Simulation summary

Gd2ONF (P-3m1); r2SCAN; maximum on-site magnetic moment 6.89 μ_B; magnetization 0.00 T; energy of the lowest non-ferromagnetic order relative to the ferromagnetic state -3.7 meV per magnetic atom
hexagonal ScYbAs (P-62m); r2SCAN; cell volume per atom 22.2 A^3/atom